First-principles data

silicon diffusing along a symmetric Σ3 (111)[1-10] tilt boundary in FCC aluminum by r²SCAN (remark: this method missed its lab check) → E_seg relative to the most stable bulk Al site (negative = bound) -0.03 eV